Relaxed structures from a DFT study of Sb on Se's site in MgZn3Se4 (P-43m)

They can include metastable forms and reference structures, such as a clean host or a free molecule. Learned potentials proposed many of the starting structures, and made any amorphous part.

A periodic cell (Mg12SbSe47Zn36, charge -1), relaxed in r2SCAN:
96
Lattice="5.7376 11.4751 5.7376 5.7376 5.7376 -11.4751 -5.7376 11.4751 -5.7376" pbc="T T T"
Zn 0.001 14.352 -14.341
Zn 2.864 17.209 -14.346
Se 1.476 15.706 -12.923
Zn 2.874 8.623 -11.468
Zn 2.867 14.316 -11.479
Mg 0.006 17.228 -11.521
Zn 2.869 20.099 -11.5
Se 4.217 10.046 -9.993
Se 1.455 12.942 -10.024
Se 4.268 15.731 -10.015
Se -1.463 15.756 -10.047
Se 1.47 18.691 -10.028
Se 4.264 21.498 -10.01
Zn 2.867 5.755 -8.594
Zn 5.724 8.62 -8.608
Zn -2.856 11.493 -8.607
Zn 2.823 11.487 -8.602
Zn 5.73 14.33 -8.611
Zn 0.001 14.354 -8.647
Zn 2.867 17.215 -8.632
Zn 5.728 20.092 -8.621
Zn 2.859 22.955 -8.615
Se -1.441 12.968 -7.253
Se 4.222 7.23 -7.179
Se 1.427 10.018 -7.2
Se 7.198 10.052 -7.174
Se 4.246 12.95 -7.206
Se 7.2 15.735 -7.215
Se 1.471 15.75 -7.233
Se 4.274 18.677 -7.225
Se 1.461 21.483 -7.217
Se 7.196 21.482 -7.219
Se 4.255 24.416 -7.212
Zn -2.872 14.357 -5.751
Mg 0.01 17.222 -5.768
Zn 2.878 20.082 -5.76
Mg 5.729 22.948 -5.754
Zn -2.866 8.615 -5.737
Zn 2.828 8.617 -5.736
Mg -0.047 11.49 -5.731
Mg 5.707 11.485 -5.728
Zn 2.844 14.348 -5.742
Zn 8.585 14.323 -5.73
Mg 5.738 17.208 -5.746
Se 1.451 7.205 -4.282
Se -1.449 9.97 -4.261
Se 4.242 10.012 -4.267
Sb -4.334 12.896 -4.332
Se 7.172 12.941 -4.257
Se 1.447 12.954 -4.267
Se 4.259 15.745 -4.277
Se 9.953 15.707 -4.255
Se -1.437 15.789 -4.278
Se 1.481 18.678 -4.304
Se 7.201 18.681 -4.279
Se 4.268 21.479 -4.288
Zn 0.006 2.885 -2.865
Zn 2.872 5.75 -2.914
Zn -0.006 8.579 -2.872
Zn 5.733 8.61 -2.893
Zn 2.843 11.477 -2.871
Zn 5.715 14.344 -2.86
Zn -0.025 14.362 -2.869
Zn -2.866 17.199 -2.867
Zn 2.86 17.218 -2.879
Zn 0.008 20.061 -2.891
Zn 5.731 20.078 -2.881
Se 1.482 4.309 -1.52
Se -1.466 7.177 -1.466
Se 4.269 7.213 -1.492
Se 1.46 9.993 -1.47
Se 4.25 12.939 -1.464
Se 7.187 15.741 -1.47
Se 1.466 15.76 -1.474
Se -1.471 18.69 -1.472
Se 4.263 18.678 -1.483
Se 1.484 21.444 -1.523
Se -1.442 12.957 -1.443
Mg 0.004 5.702 0.004
Zn 2.863 8.593 -0.008
Mg -0.004 11.468 -0.004
Mg 5.73 11.47 0
Zn 8.595 14.34 -0.006
Zn 2.854 14.355 -0.01
Mg -0.006 17.223 -0.006
Mg 5.721 17.211 -0.009
Se 1.45 12.952 1.449
Se 1.465 7.193 1.465
Se 4.261 9.997 1.461
Se 7.196 12.943 1.463
Se 4.257 15.744 1.457
Se 1.462 18.686 1.462
Zn 2.843 11.484 2.843
Zn 2.86 17.211 2.858
Se 4.221 12.959 4.22
Mg 5.62 11.36 5.62

A periodic cell (Mg12SbSe47Zn36, charge +1, atomic moments summing to 1.1 μB), relaxed in r2SCAN:
96
Lattice="5.7376 11.4751 5.7376 5.7376 5.7376 -11.4751 -5.7376 11.4751 -5.7376" pbc="T T T"
Sb 1.53 18.711 -15.667
Se 1.486 15.7 -12.924
Se 4.275 24.42 -12.936
Zn 2.887 14.31 -11.461
Mg 0.021 17.208 -11.489
Mg 5.757 17.188 -11.45
Zn 2.867 20.056 -11.47
Mg 5.738 22.937 -11.473
Se 4.179 10.086 -10.041
Se 1.442 12.948 -10.011
Se -1.461 15.743 -10.019
Se 4.268 15.727 -10.001
Se 1.466 18.671 -10.007
Se 4.258 21.473 -10.019
Zn 5.556 8.757 -8.587
Zn 2.812 11.514 -8.583
Zn 8.587 11.499 -8.589
Zn 5.731 14.338 -8.598
Zn 0.026 14.378 -8.623
Zn 2.871 17.204 -8.612
Zn 8.58 17.214 -8.619
Zn 0.007 20.072 -8.601
Zn 5.723 20.077 -8.615
Zn 2.864 22.936 -8.615
Zn 5.757 25.784 -8.593
Se 4.257 7.207 -7.206
Se 1.463 9.999 -7.204
Se 7.198 9.992 -7.214
Se -1.44 12.922 -7.223
Se 4.265 12.937 -7.203
Se 1.476 15.74 -7.195
Se 7.209 15.74 -7.203
Se 4.27 18.67 -7.214
Se 9.979 18.719 -7.228
Se 1.473 21.472 -7.207
Se 7.189 21.484 -7.223
Se 4.264 24.406 -7.215
Zn -2.714 14.518 -5.93
Mg 11.294 17.047 -5.917
Zn 2.877 20.07 -5.751
Zn 2.876 25.812 -5.753
Zn -2.843 8.565 -5.72
Zn 2.866 8.626 -5.72
Mg 0.017 11.459 -5.712
Mg 5.728 11.476 -5.728
Zn 2.876 14.334 -5.73
Zn 8.594 14.332 -5.734
Mg 0.018 17.214 -5.727
Mg 5.731 17.204 -5.74
Zn 8.561 20.091 -5.743
Mg 5.726 22.941 -5.745
Se 1.495 7.183 -4.279
Se -1.385 9.916 -4.266
Se 4.275 10 -4.259
Se 1.478 12.934 -4.262
Se 7.204 12.938 -4.268
Se 4.271 15.735 -4.269
Se 1.482 18.676 -4.263
Se 7.196 18.681 -4.273
Se 4.273 21.467 -4.272
Se -1.465 15.734 -4.232
Se 9.997 15.725 -4.23
Zn 2.916 5.769 -2.89
Zn 2.872 11.466 -2.856
Zn 5.73 14.336 -2.868
Zn 2.872 17.194 -2.868
Zn 8.576 17.222 -2.866
Zn 0.01 20.064 -2.876
Zn 5.729 20.07 -2.862
Zn 2.876 22.944 -2.901
Zn 0.065 8.557 -2.833
Zn -2.743 11.327 -2.834
Zn 0.031 14.308 -2.838
Se 1.459 4.308 -1.512
Se -1.458 7.189 -1.468
Se 4.274 12.934 -1.466
Se 1.473 15.738 -1.465
Se 7.208 15.735 -1.474
Se 4.276 18.66 -1.471
Se 1.515 21.461 -1.47
Se 4.282 7.204 -1.448
Se 1.49 9.994 -1.45
Se -1.443 12.919 -1.443
Mg 0.011 5.753 0.011
Zn 2.894 8.616 0.022
Mg 5.745 11.466 -0.002
Zn 2.874 14.331 -0.007
Mg 5.744 17.198 -0.001
Se 1.475 7.214 1.475
Se 4.284 10.014 1.493
Se 1.467 12.95 1.466
Se 7.215 12.942 1.463
Se 4.269 15.738 1.463
Se 1.474 18.665 1.469
Zn 5.742 14.338 2.838
Zn 2.876 17.199 2.869

A periodic cell (Mg12SbSe47Zn36, charge +3), relaxed in r2SCAN:
96
Lattice="5.7376 11.4751 5.7376 5.7376 5.7376 -11.4751 -5.7376 11.4751 -5.7376" pbc="T T T"
Zn 0.114 14.341 -14.253
Se 1.524 15.682 -12.805
Mg -0.012 11.495 -11.451
Zn -2.825 14.393 -11.475
Zn 2.892 20.02 -11.479
Zn 2.94 14.296 -11.392
Mg 0.072 17.205 -11.402
Se 4.236 10.046 -10.052
Se 1.489 12.925 -9.982
Se -1.434 15.752 -9.969
Se 4.298 15.778 -9.974
Se 1.502 18.705 -9.961
Se 4.249 21.505 -10.044
Zn 8.446 17.498 -8.761
Zn 2.927 5.864 -8.597
Zn 0.006 8.654 -8.567
Zn 2.867 11.513 -8.565
Zn -2.846 11.605 -8.558
Zn 0.088 14.379 -8.622
Zn 5.718 14.358 -8.616
Zn 2.906 17.245 -8.573
Zn 0.032 20.093 -8.573
Zn 5.719 20.157 -8.6
Zn 2.924 22.947 -8.587
Zn 5.411 8.962 -8.314
Se 1.509 10.016 -7.176
Se 7.234 10.032 -7.192
Se -1.369 12.969 -7.161
Se 4.314 12.961 -7.18
Se 1.527 15.753 -7.188
Se 7.256 15.848 -7.233
Se 4.307 18.725 -7.183
Se 1.491 21.521 -7.197
Se 7.204 21.515 -7.201
Se 4.287 24.456 -7.218
Se 4.323 7.226 -7.117
Zn -2.571 14.697 -6.067
Zn 8.252 14.078 -5.976
Mg 0.039 5.762 -5.753
Zn 8.559 20.07 -5.76
Zn 2.93 20.17 -5.755
Zn 2.87 8.644 -5.664
Mg 0.08 11.472 -5.672
Mg 5.735 11.483 -5.687
Zn 2.907 14.356 -5.708
Mg 0.059 17.215 -5.747
Mg 5.744 17.263 -5.687
Zn -2.758 8.605 -5.624
Sb -4.758 12.009 -4.769
Se 1.505 7.196 -4.255
Se 1.549 18.694 -4.286
Se -1.311 9.943 -4.216
Se 4.299 10.019 -4.22
Se 1.524 12.964 -4.236
Se 7.202 12.97 -4.208
Se -1.451 15.771 -4.244
Se 4.288 15.78 -4.25
Se 10.408 16.078 -4.225
Se 7.212 18.723 -4.239
Se 4.237 21.54 -4.19
Zn -0.22 19.794 -3.232
Zn -2.952 11.247 -2.967
Zn 2.914 5.774 -2.877
Zn 0.004 14.285 -2.853
Zn -2.826 5.749 -2.84
Zn 0.099 8.557 -2.789
Zn 2.915 11.504 -2.831
Zn 5.736 14.432 -2.813
Zn 2.901 17.206 -2.815
Se -1.605 12.901 -1.613
Se 1.431 4.304 -1.508
Se 1.44 15.765 -1.493
Se 7.295 15.807 -1.506
Se 4.268 18.719 -1.454
Se -1.425 7.199 -1.429
Se 4.3 7.22 -1.426
Se 1.514 10.041 -1.433
Se 4.306 12.989 -1.436
Se -1.428 18.724 -1.436
Se 1.537 21.816 -1.075
Mg -0.107 11.483 -0.111
Mg 0.045 5.769 0.038
Zn 2.873 8.62 -0.011
Mg 5.794 11.524 0.007
Zn 2.885 14.417 -0.022
Mg 0.073 17.216 0.065
Se 1.318 13.054 1.311
Se 1.5 7.259 1.495
Se 4.26 10.108 1.534
Se 7.244 12.988 1.471
Se 4.287 15.777 1.457
Se 1.515 18.706 1.504
Zn 2.821 5.732 2.821
Zn 5.715 14.326 2.82
Se 4.209 12.941 4.206
Mg 4.623 10.433 4.586

A periodic cell (Mg12SbSe47Zn36, atomic moments summing to 0.5 μB), relaxed in r2SCAN:
96
Lattice="5.7376 11.4751 5.7376 5.7376 5.7376 -11.4751 -5.7376 11.4751 -5.7376" pbc="T T T"
Se 4.256 12.912 -12.954
Se 1.46 15.673 -12.918
Zn 2.867 14.3 -11.469
Mg -0.01 17.206 -11.515
Zn 2.846 20.062 -11.502
Se 4.177 10.047 -10.02
Se 1.444 12.929 -10.033
Se -1.483 15.742 -10.046
Se 4.258 15.725 -10.018
Se 1.447 18.669 -10.03
Se 7.181 18.677 -10.029
Se 4.239 21.471 -10.035
Se 7.179 24.407 -10.031
Zn 0.008 14.358 -8.663
Zn 5.553 8.608 -8.602
Zn 2.81 11.492 -8.6
Zn 5.72 14.324 -8.619
Zn 2.858 17.206 -8.632
Zn 8.568 17.203 -8.642
Zn 5.709 20.075 -8.631
Zn 2.848 22.937 -8.628
Zn 8.581 22.945 -8.626
Zn 5.727 25.794 -8.606
Se -1.43 12.94 -7.293
Se 4.175 7.194 -7.168
Se 1.426 10.002 -7.218
Se 7.172 9.982 -7.242
Se 4.246 12.936 -7.216
Se 1.46 15.742 -7.234
Se 7.192 15.73 -7.226
Se 4.253 18.672 -7.229
Se 9.959 18.708 -7.246
Se 1.45 21.472 -7.228
Se 7.17 21.475 -7.238
Se 4.234 24.404 -7.225
Zn -2.852 14.357 -5.892
Mg 11.3 17.087 -5.881
Mg 5.715 11.454 -5.761
Zn 2.845 14.341 -5.754
Zn 8.573 14.312 -5.76
Mg -0.005 17.209 -5.762
Mg 5.712 17.195 -5.762
Zn 2.851 20.072 -5.766
Mg 5.709 22.94 -5.759
Zn 2.809 8.619 -5.727
Mg -0.039 11.471 -5.745
Zn 8.558 20.091 -5.747
Se 1.441 7.19 -4.293
Se -1.44 9.934 -4.276
Se 4.243 10.002 -4.283
Se 1.45 12.932 -4.289
Se 7.175 12.926 -4.289
Se -1.478 15.736 -4.307
Se 4.246 15.734 -4.287
Se 9.96 15.716 -4.254
Se 1.455 18.676 -4.288
Se 7.176 18.665 -4.293
Se 4.242 21.465 -4.296
Sb -4.233 12.985 -4.234
Zn 2.873 5.755 -2.921
Zn 0.006 8.56 -2.867
Zn 5.723 8.605 -2.896
Zn 2.847 11.465 -2.88
Zn -0.021 14.328 -2.891
Zn 5.705 14.33 -2.886
Zn 2.848 17.198 -2.886
Zn 8.559 17.206 -2.864
Zn -0.015 20.063 -2.887
Zn 5.715 20.075 -2.892
Zn 2.862 22.955 -2.898
Zn -2.844 11.349 -2.847
Se 1.46 4.307 -1.555
Se 4.263 7.202 -1.492
Se 1.46 9.986 -1.48
Se -1.467 12.921 -1.471
Se 4.245 12.931 -1.481
Se 1.445 15.733 -1.493
Se 7.167 15.719 -1.486
Se -1.492 18.662 -1.492
Se 4.247 18.667 -1.497
Se 1.475 21.471 -1.489
Mg -0.014 5.699 -0.015
Zn 2.858 8.587 -0.015
Mg -0.007 11.452 -0.01
Mg 5.714 11.457 -0.021
Zn 2.845 14.335 -0.023
Zn 8.579 14.336 -0.014
Mg -0.022 17.195 -0.021
Mg 5.709 17.201 -0.02
Zn 2.865 20.058 -0.006
Se 1.445 7.19 1.444
Se 7.177 12.93 1.446
Se 4.233 15.736 1.442
Se 4.251 9.993 1.46
Zn 2.846 5.717 2.836
Zn 5.727 14.354 2.831

A periodic cell (Mg12SbSe47Zn36, charge +2, atomic moments summing to 0.5 μB), relaxed in r2SCAN:
96
Lattice="5.7376 11.4751 5.7376 5.7376 5.7376 -11.4751 -5.7376 11.4751 -5.7376" pbc="T T T"
Zn 0.048 14.321 -14.304
Se 1.508 15.684 -12.884
Se 4.243 24.434 -12.869
Zn -2.824 14.395 -11.474
Mg 0.088 17.225 -11.46
Mg 0.002 11.488 -11.438
Zn 2.955 14.321 -11.447
Zn 2.912 20.056 -11.439
Se 4.277 10.041 -10.054
Se 7.14 18.756 -10.061
Se 1.53 12.942 -10.021
Se -1.4 15.777 -10.015
Se 4.312 15.77 -9.989
Se 1.506 18.703 -9.975
Se 4.274 21.524 -10.016
Zn 0.156 14.444 -8.668
Zn 0.009 8.646 -8.569
Zn 2.892 11.521 -8.594
Zn -2.73 11.662 -8.603
Zn 5.761 14.379 -8.587
Zn 2.939 17.262 -8.587
Zn 8.475 17.364 -8.634
Zn 0.034 20.097 -8.586
Zn 5.737 20.15 -8.591
Zn 2.9 22.966 -8.578
Zn 5.412 8.907 -8.312
Se 4.28 7.164 -7.181
Se 1.529 10.016 -7.205
Se 7.241 9.987 -7.212
Se -1.255 13.039 -7.249
Se 4.316 12.964 -7.193
Se 1.565 15.787 -7.194
Se 7.248 15.785 -7.172
Se 4.305 18.739 -7.177
Se 1.484 21.51 -7.191
Se 7.216 21.524 -7.193
Se 4.287 24.435 -7.189
Zn -2.804 14.423 -5.958
Mg 0.012 5.778 -5.737
Zn 2.886 8.62 -5.703
Mg 0.095 11.501 -5.719
Mg 5.757 11.476 -5.727
Zn 2.919 14.36 -5.716
Mg 0.025 17.174 -5.746
Mg 5.742 17.246 -5.711
Zn 2.889 20.142 -5.745
Zn 8.564 20.089 -5.733
Zn -2.721 8.617 -5.561
Zn 8.512 14.338 -5.606
Sb -4.104 12.411 -4.824
Se 1.527 7.201 -4.273
Se 4.304 10.009 -4.255
Se -1.498 15.722 -4.286
Se 1.5 18.682 -4.266
Se -1.249 9.968 -4.188
Se 7.169 12.925 -4.208
Se 1.527 12.971 -4.241
Se 10.016 15.732 -4.235
Se 4.293 15.777 -4.234
Se 7.2 18.718 -4.247
Se 4.246 21.513 -4.211
Zn -0.303 19.742 -3.177
Zn 0.033 2.925 -2.91
Zn 2.956 5.782 -2.894
Zn 2.926 11.495 -2.853
Zn -0.005 14.329 -2.883
Zn 8.584 17.234 -2.891
Zn -2.824 5.755 -2.843
Zn 0.151 8.555 -2.781
Zn -2.805 11.289 -2.832
Zn 5.735 14.377 -2.817
Zn 2.887 17.207 -2.814
Se 1.492 4.353 -1.543
Se -1.403 7.201 -1.451
Se -1.511 12.935 -1.517
Se 1.453 15.748 -1.48
Se 7.229 15.778 -1.457
Se 4.317 7.232 -1.433
Se 1.545 10.04 -1.422
Se 4.293 12.962 -1.423
Se 4.25 18.738 -1.445
Se 1.74 21.986 -0.973
Mg 0.079 5.769 0.012
Zn 2.912 8.635 0.019
Mg -0.02 11.491 -0.04
Mg 5.798 11.514 0.024
Zn 2.884 14.388 -0.002
Mg 0.058 17.226 0.023
Se 1.511 7.256 1.495
Se 7.255 12.995 1.481
Se 4.277 15.778 1.458
Se 1.511 18.701 1.491
Se 4.29 10.104 1.554
Zn 2.862 5.734 2.839
Se 4.243 13.02 4.226
Mg 4.945 10.734 4.938

A periodic cell (Mg12SbSe47Zn36, charge +4, atomic moments summing to 0.5 μB), relaxed in r2SCAN:
96
Lattice="5.7376 11.4751 5.7376 5.7376 5.7376 -11.4751 -5.7376 11.4751 -5.7376" pbc="T T T"
Sb 0.804 17.398 -16.393
Zn 0.077 14.25 -14.285
Zn 3.064 16.871 -14.137
Se 1.446 15.682 -12.858
Zn -2.827 14.365 -11.468
Zn 2.908 14.283 -11.412
Mg 0.02 17.211 -11.4
Zn 2.842 20.033 -11.448
Se 4.232 10.018 -10.069
Se 1.468 12.915 -9.999
Se -1.459 15.74 -9.968
Se 4.282 15.758 -10.006
Se 1.478 18.678 -9.967
Se 4.239 21.488 -10.044
Zn 8.446 17.484 -8.741
Zn 2.867 5.816 -8.603
Zn 0.012 8.627 -8.569
Zn 2.868 11.503 -8.59
Zn -2.854 11.556 -8.604
Zn 5.705 14.33 -8.64
Zn 0.061 14.357 -8.627
Zn 2.887 17.208 -8.592
Zn 0.014 20.081 -8.583
Zn 5.691 20.127 -8.602
Zn 2.915 22.922 -8.578
Zn 5.373 8.973 -8.288
Se 4.292 7.187 -7.163
Se 1.508 10.002 -7.197
Se 7.225 10.019 -7.208
Se -1.411 12.928 -7.186
Se 4.307 12.944 -7.198
Se 1.506 15.728 -7.204
Se 7.256 15.809 -7.243
Se 4.286 18.689 -7.206
Se 1.478 21.492 -7.205
Se 7.204 21.457 -7.202
Se 4.283 24.412 -7.201
Zn -2.54 14.709 -6.103
Zn 8.292 14.103 -5.878
Mg 0.047 17.198 -5.765
Zn 8.562 20.024 -5.756
Zn 2.926 20.143 -5.78
Mg 0.031 5.718 -5.744
Zn -2.798 8.51 -5.655
Zn 2.865 8.625 -5.683
Mg 0.079 11.47 -5.713
Mg 5.739 11.479 -5.7
Zn 2.903 14.346 -5.731
Mg 5.729 17.237 -5.716
Mg 5.733 22.918 -5.713
Se 1.485 7.191 -4.271
Se -1.383 9.95 -4.282
Se 1.522 12.94 -4.266
Se -1.457 15.757 -4.254
Se 4.282 15.756 -4.268
Se 10.219 15.875 -4.314
Se 1.559 18.659 -4.313
Se 7.194 18.688 -4.255
Se 4.295 10.002 -4.247
Se 7.191 12.938 -4.188
Se 4.238 21.491 -4.203
Zn -0.192 19.766 -3.255
Zn 2.886 5.768 -2.873
Zn 2.915 11.487 -2.86
Zn 0.04 14.291 -2.901
Zn -2.834 5.685 -2.837
Zn 0.074 8.559 -2.823
Zn 5.712 14.408 -2.822
Zn 2.903 17.18 -2.83
Se -1.548 12.946 -1.555
Se 1.415 4.278 -1.506
Se -1.459 7.204 -1.465
Se 1.492 10.033 -1.465
Se 4.292 12.959 -1.452
Se 1.444 15.746 -1.503
Se 7.275 15.76 -1.499
Se -1.457 18.711 -1.462
Se 4.276 18.676 -1.461
Se 4.284 7.207 -1.437
Se 1.443 21.628 -1.236
Mg -0.056 11.476 -0.066
Mg 0.012 5.765 0.008
Zn 2.844 8.6 -0.041
Mg 5.778 11.498 -0.012
Zn 2.899 14.4 -0.046
Mg 0.038 17.184 0.026
Se 1.353 13.059 1.337
Se 1.478 7.237 1.466
Se 4.245 10.077 1.52
Se 7.23 12.951 1.458
Se 4.287 15.727 1.469
Se 1.496 18.637 1.494
Zn 2.81 5.73 2.804
Zn 5.725 14.285 2.827
Se 4.284 12.862 4.281
Mg 4.46 10.239 4.391

A periodic cell (Mg12SbSe47Zn36, charge +3), relaxed in r2SCAN:
96
Lattice="5.7376 11.4751 5.7376 5.7376 5.7376 -11.4751 -5.7376 11.4751 -5.7376" pbc="T T T"
Zn 3.02 16.908 -13.817
Se 4.243 18.734 -12.931
Se 4.209 24.413 -12.9
Se 1.397 15.589 -12.788
Mg 5.718 17.244 -11.454
Zn 2.95 14.277 -11.382
Mg 0.024 17.266 -11.447
Zn 2.855 20.093 -11.389
Se 4.256 10.047 -10.049
Se 1.522 12.897 -10.031
Se -1.458 15.81 -10.037
Se 4.303 15.755 -9.985
Se 1.477 18.693 -9.968
Se 7.143 18.773 -10.039
Se 4.253 21.535 -9.997
Zn 0.15 14.468 -8.765
Zn -2.731 11.642 -8.728
Zn 0.005 8.662 -8.61
Zn 2.882 11.512 -8.577
Zn 5.765 14.365 -8.582
Zn 2.912 17.242 -8.588
Zn 8.478 17.419 -8.602
Zn -0.007 20.074 -8.58
Zn 5.709 20.152 -8.579
Zn 2.858 22.959 -8.557
Zn 5.715 25.781 -8.641
Zn 5.381 8.943 -8.282
Se -1.24 13.026 -7.421
Se 4.244 7.166 -7.211
Se 1.507 9.997 -7.199
Se 7.228 9.996 -7.206
Se 4.301 12.968 -7.197
Se 1.527 15.773 -7.223
Se 7.26 15.776 -7.177
Se 4.289 18.71 -7.197
Se 1.449 21.48 -7.192
Se 7.225 21.511 -7.21
Se 4.263 24.437 -7.203
Zn -2.779 14.177 -5.932
Zn 2.885 2.936 -5.764
Mg 0.116 11.607 -5.847
Mg -0.024 17.139 -5.768
Zn 2.862 20.101 -5.772
Zn 2.885 8.616 -5.707
Mg 5.73 11.475 -5.732
Zn 2.906 14.377 -5.737
Mg 5.731 17.23 -5.724
Zn 8.573 20.08 -5.74
Mg 5.733 22.955 -5.747
Zn 8.477 14.294 -5.586
Sb -3.858 11.949 -4.876
Se -1.654 10.362 -4.409
Se 1.487 7.19 -4.28
Se 4.284 9.993 -4.263
Se 1.516 12.971 -4.268
Se -1.533 15.65 -4.323
Se 10.002 15.736 -4.298
Se 1.474 18.644 -4.294
Se 7.182 18.72 -4.275
Se 4.249 21.479 -4.284
Se 7.13 12.904 -4.198
Se 4.274 15.772 -4.248
Zn -0.305 19.72 -3.194
Zn 0.023 2.89 -2.913
Zn 2.927 11.51 -2.891
Zn 0.016 14.355 -2.935
Zn 8.557 17.224 -2.938
Zn 2.897 5.722 -2.832
Zn 5.708 14.376 -2.821
Zn 2.869 17.2 -2.832
Zn 0.3 8.386 -2.599
Se 1.497 4.218 -1.464
Se -1.449 7.205 -1.483
Se 1.435 15.746 -1.486
Se 7.204 15.788 -1.486
Se 4.251 18.738 -1.475
Se 4.263 7.225 -1.427
Se 1.511 10.084 -1.435
Se 4.265 12.951 -1.436
Se 1.591 21.855 -1.263
Mg 0.062 5.731 -0.009
Zn 2.88 8.639 0.03
Mg 5.767 11.495 0.01
Zn 2.861 14.374 -0.025
Mg 0.019 17.214 0.008
Mg 5.713 17.232 -0.018
Zn 2.861 20.053 0
Se 7.227 12.998 1.428
Se 4.269 15.749 1.448
Se 1.481 7.239 1.474
Se 1.491 18.703 1.46
Se 4.259 10.099 1.564
Zn 2.842 5.694 2.791
Zn 2.884 17.193 2.843
Se 4.3 12.985 4.288
Mg 4.764 10.547 4.755

A periodic cell (Mg12SbSe47Zn36, charge +3), relaxed in r2SCAN:
96
Lattice="5.7376 11.4751 5.7376 5.7376 5.7376 -11.4751 -5.7376 11.4751 -5.7376" pbc="T T T"
Sb 0.854 17.682 -15.349
Se 1.32 16.115 -13.147
Se 4.259 12.944 -12.914
Zn 2.809 20.096 -11.458
Mg 5.745 22.953 -11.462
Zn 2.833 8.639 -11.43
Mg 5.735 11.461 -11.418
Mg -0.109 17.345 -11.357
Zn 3.167 14.105 -11.138
Se 4.285 9.962 -9.967
Se 1.464 12.918 -9.978
Se -1.459 15.729 -9.965
Se 4.316 15.825 -9.959
Se 1.476 18.707 -9.959
Se 4.258 21.485 -10.036
Se 7.199 24.438 -9.984
Zn -0.025 8.672 -8.589
Zn 8.534 11.431 -8.634
Zn 2.911 11.45 -8.561
Zn 0.035 14.349 -8.588
Zn 5.779 14.371 -8.595
Zn 5.722 20.12 -8.605
Zn 2.915 22.945 -8.603
Zn 8.583 22.932 -8.586
Zn 5.737 25.791 -8.62
Zn 2.732 5.91 -8.453
Zn 5.553 8.429 -8.517
Zn 2.853 17.249 -8.548
Se 7.158 9.91 -7.272
Se 1.441 10.066 -7.186
Se -1.468 12.905 -7.225
Se 4.316 12.962 -7.21
Se 1.48 15.73 -7.194
Se 7.289 15.837 -7.222
Se 4.303 18.696 -7.21
Se 10.025 18.736 -7.17
Se 1.495 21.513 -7.205
Se 7.196 21.488 -7.197
Se 4.272 24.479 -7.218
Se 4.057 7.289 -6.976
Zn -2.548 14.674 -6.085
Zn 8.301 14.013 -6.035
Mg 5.727 11.41 -5.759
Zn 2.918 20.117 -5.764
Mg 5.725 22.968 -5.761
Zn 2.866 2.921 -5.73
Mg -0.005 5.746 -5.735
Mg 0.03 11.524 -5.71
Zn 2.901 14.341 -5.741
Mg 0.011 17.206 -5.747
Mg 5.744 17.235 -5.713
Zn 2.724 8.738 -5.579
Se -1.315 9.86 -4.325
Se 7.198 12.92 -4.262
Se 1.51 12.955 -4.262
Se 4.283 15.749 -4.285
Se 1.541 18.642 -4.345
Se 4.258 21.527 -4.27
Se 1.453 7.164 -4.212
Se 4.264 10.045 -4.208
Se -1.464 15.729 -4.246
Se 7.164 18.734 -4.25
Se 10.191 16.115 -4.136
Zn 0.14 20.028 -2.998
Zn 2.9 5.77 -2.854
Zn 0.092 14.354 -2.881
Zn 5.705 14.363 -2.879
Zn 2.919 17.23 -2.874
Zn 2.816 22.971 -2.914
Zn 0.1 8.543 -2.781
Zn 5.743 8.639 -2.831
Zn 2.888 11.508 -2.825
Zn -2.319 11.146 -2.66
Se 1.43 4.301 -1.483
Se -1.441 12.996 -1.481
Se 7.187 15.738 -1.481
Se 1.482 15.797 -1.484
Se -1.427 18.675 -1.531
Se 4.277 18.705 -1.467
Se 1.465 21.457 -1.491
Se 4.283 7.225 -1.438
Se 1.497 10.019 -1.43
Se 4.282 12.975 -1.449
Zn 2.9 8.623 0.027
Mg 0.044 11.515 -0.005
Mg 5.751 11.491 -0.01
Zn 2.9 14.413 -0.027
Zn 2.844 20.046 -0.007
Se 1.454 13.04 1.422
Se 7.203 12.979 1.447
Se 1.478 7.232 1.474
Se 4.3 10.039 1.519
Se 4.266 15.778 1.489
Zn 2.877 11.664 2.758
Zn 5.737 14.343 2.831
Mg 4.835 10.599 4.807

A periodic cell (Mg6SbSe23Zn18, charge +3), relaxed in r2SCAN with forces of up to 0.20 eV/Å left:
48
Lattice="-5.7376 -5.7376 5.7376 -5.7376 5.7376 5.7376 -5.7376 0 -11.4751" pbc="T T T"
Se -6.919 -1.06 -9.78
Se -7.463 1.551 -6.962
Zn -8.344 -2.502 -6.091
Mg -11.505 0.023 -5.672
Mg -5.875 0.144 -5.608
Zn -8.778 2.998 -5.574
Se -12.908 -1.522 -4.236
Se -7.274 -1.472 -4.238
Se -10.082 1.519 -4.194
Sb -10.542 -5.2 -3.673
Zn -2.859 0.118 -2.958
Zn -8.68 0.023 -2.851
Zn -11.424 2.864 -2.765
Zn -11.678 -2.974 -2.678
Se -4.244 -1.385 -1.551
Se -7.15 -4.183 -1.471
Se -10.049 -1.507 -1.534
Se -12.949 1.485 -1.47
Se -7.207 1.507 -1.525
Se -10.071 4.578 -1.513
Zn -8.641 -2.802 -0.035
Mg -11.416 0.018 -0.046
Mg -5.761 0.015 -0.043
Zn -8.347 2.751 0.176
Se -9.977 -4.219 1.433
Se -12.776 -1.554 1.41
Se -7.213 -1.443 1.41
Se -9.984 1.517 1.423
Se -4.255 1.483 1.369
Se -7.135 4.347 1.496
Zn -5.749 -2.824 2.78
Zn -8.574 0.014 2.816
Zn -11.44 2.901 2.797
Zn -5.598 2.887 2.779
Zn -11.346 -2.873 2.906
Zn -13.787 -0.246 3.025
Zn -2.98 0.203 2.969
Se -7.208 -4.164 4.221
Se -4.344 -1.401 4.219
Se -7.115 1.507 4.202
Se -9.968 -1.388 4.262
Mg -6.441 5.102 4.989
Zn -8.902 2.574 5.34
Zn -8.605 -2.796 5.726
Mg -11.421 0.061 5.744
Se -9.936 1.539 7.204
Zn -8.555 0.003 8.537
Se -9.971 -1.412 9.971
